First-principles data

SrMg$_2$Y intermetallic (P4/mmm) | vdW-DF3-opt2 | min. optical phonon freq. at Γ (imag. as negative): 88.37 cm^-1
V2TaSn (Cmcm) | HSE | min. optical phonon freq. at Γ (imag. as negative): 69.30 cm^-1